Simulation summary

* triclinic C22H25NO5S (P1, triclinic): r2SCAN+rVV10 mean net atomic charge of C from Bader analysis 0.24 e, mean net atomic charge of H from Bader analysis 0.07 e, mean net atomic charge of O from Bader analysis -1.17 e, mean net atomic charge of N from Bader analysis -1.29 e, mean net atomic charge of S from Bader analysis 0.13 e
* hexagonal Ba3Ga5 (P6_3/mmc, hexagonal): DFT-r2SCAN reflectance trough wavelength 740 nm, R at the reflectance dip 48 %
* LiTiCoH6 (F-43m): DFT-r2SCAN saturation magnetic polarisation Js 0.39 T
* hexagonal ScNi2B (P6_222, hexagonal): DFT-r2SCAN Fermi-level DOS projected onto Sc 3d orbitals (per eV per Sc atom) 0.29, Fermi-level DOS projected onto Ni 3d orbitals (per eV per Ni atom) 0.13, Fermi-level DOS projected onto B 2p orbitals (per eV per B atom) 0.10
* HgUBr6 (P-1): r2SCAN+U mean net atomic charge of Hg from Bader analysis 0.79 e, mean net atomic charge of U from Bader analysis 2.25 e, mean net atomic charge of Br from Bader analysis -0.51 e
* monoclinic Na2Cu(SO4)2·6H2O (P2_1/c, monoclinic): DFT-HSE06 maximum magnitude of the atomic-sphere moment μ(Cu) 0.80 μB
* monoclinic calcium acid pyrophosphate (C2/c, monoclinic): r2SCAN shifted to the HSE06 gap refractive index (589 nm, 50° from c) 1.53, index of refraction at 39° to the a-axis for a wavelength of 589 nm 1.54, refractive index for 589 nm light polarised parallel to the b-axis 1.60 [observed: CaH2P2O7 (phase not stated): refractive index 1.578 (at 589 nm, in the basal plane)]
* monoclinic RbCdRuCl6 (C2, monoclinic): r2SCAN+rVV10 energy above the convex hull 48 meV atom⁻¹, cohesion energy 3.20 eV atom⁻¹, crystal density 3.27 g/cc
* tetragonal MnTiN2 (I4_1/amd, tetragonal): DFT-r2SCAN modulus of elasticity in shear 141 GPa, elastic modulus (E) 347 GPa, negative ratio of transverse to axial strain 0.24, crystal density 5.68 g/cc, hydrostatic bulk modulus 210 GPa, universal anisotropic index 0.46
* tetragonal LiGdCr2O8 (I-4m2, tetragonal): DFT-r2SCAN Curie-Weiss temperature θCW -0.063 K
* orthorhombic BaSr2Fe2N4 (Immm, orthorhombic): DFT-r2SCAN net magnetization 0.00 μB/atom
* Mg4Au3As (R-3m): DFT-r2SCAN bulk modulus 67 GPa
* monoclinic Sr2Ni(SeO3)2Cl2 (P2_1/c, monoclinic): r2SCAN+U magnitude of the Cl quadrupole coupling constant 15.2 MHz, highest nuclear quadrupole resonance frequency of chlorine 8.04 MHz
* monoclinic Sr3Cr2O8 (C2, monoclinic): r2SCAN+U Pugh ratio (K/G) 2.35, longitudinal sound velocity 5.52 km/s, transverse wave speed cT 2.87 km/s, vm 3.22 km/s, Debye temperature (ΘD) 399 K, minimum lattice thermal conductivity 1.1 W/(m·K)
* orthorhombic Ca4Ga3Ge (Pmm2, orthorhombic): DFT-r2SCAN principal component of the electric field gradient at the germanium site -4.50 ×10²¹ V/m², EFG asymmetry parameter η at the Ge site 0.77, magnitude of the Ge quadrupole coupling constant 21.3 MHz, highest nuclear quadrupole resonance frequency of germanium 3.38 MHz
* tetragonal YbBi2O4Br (P4/mmm, tetragonal): DFT-r2SCAN size of the spin moment per ytterbium atom with spin-orbit interaction included 0.84 μB
* orthorhombic ZrAl2Si (Cmcm, orthorhombic): DFT-r2SCAN shortest Al–Si bond length 2.57 Å, shortest Zr–Si bond length 2.73 Å
* orthorhombic Pd3SnTe (Pmmn, orthorhombic), 119Sn Mössbauer resonance: r2SCAN+rVV10 Sn isomer shift δ (vs. CaSnO3 or SnO2) 1.70 mm/s, Mössbauer quadrupole splitting of tin 0.59 mm/s, principal component of the electric field gradient at the tin site -6.96 ×10²¹ V/m², EFG asymmetry parameter η at the Sn site 0.32
* orthorhombic RbLiHfS3 (Cmcm, orthorhombic): DFT-r2SCAN cell volume per atom 22.8 Å³ per atom
* orthorhombic YHfAu6 (Pmm2, orthorhombic): DFT-r2SCAN N(EF) with SOC 0.34 per eV per atom
* cubic CoIr7 (Fm-3m, cubic): DFT-r2SCAN optical dielectric constant (real part, 633 nm) -21, Im(ε) at 633 nm 36
* tetragonal FeAl5 (I4/mcm, tetragonal): DFT-r2SCAN bulk modulus 96 GPa
* monoclinic CdBiSb (C2, monoclinic): r2SCAN+rVV10 optical dielectric constant (real part, 633 nm) -4.1, Im(ε) at 633 nm 40
* tetragonal LaAu2GaAl (P4/nmm, tetragonal): DFT-r2SCAN interband imaginary permittivity ε″ at 0.5 eV 57, interband imaginary permittivity ε″ at 0.75 eV 31, interband imaginary permittivity ε″ at 1 eV 25, interband imaginary permittivity ε″ at 1.25 eV 21, interband imaginary permittivity ε″ at 1.5 eV 17, interband imaginary permittivity ε″ at 2 eV 14
* orthorhombic Ba3Pd3In (Cmcm, orthorhombic): DFT-r2SCAN mean net atomic charge of Ba from Bader analysis 1.13 e, mean net atomic charge of Pd from Bader analysis -1.06 e, mean net atomic charge of In from Bader analysis -0.19 e
* K2Na2Sm4Ta2O13 (C2/c): DFT-r2SCAN shortest Ta–O bond length 1.84 Å, shortest Na–O bond length 2.27 Å, shortest Sm–O bond length 2.35 Å, shortest K–O bond length 2.80 Å
* monoclinic PtZn5 (C2/m, monoclinic): DFT-r2SCAN cell volume per atom 14.0 Å³ per atom
* TlCuCoCl6 (P1): r2SCAN+U+rVV10 energy above the convex hull 64 meV atom⁻¹, crystal density 4.21 g/cc, energy of formation including the spin-orbit interaction -0.844 eV atom⁻¹
* tetragonal K2PuTa2O7 (I4/mmm, tetragonal): DFT-r2SCAN net magnetization 0.00 μB/atom
* Mn3PtS8 (R-3m): r2SCAN+rVV10 shifted to the HSE06 gap no(589 nm) 3.97, real part of the refractive index for E ∥ c at 589 nm 3.33
* Ca2RuZn2 (Immm): DFT-r2SCAN interband imaginary permittivity ε″ at 3 eV 9.0, interband imaginary permittivity ε″ at 5 eV 2.8
* orthorhombic Zr3Pd4Ge4 (Immm, orthorhombic): DFT-r2SCAN DOS(EF) 0.22 per eV per atom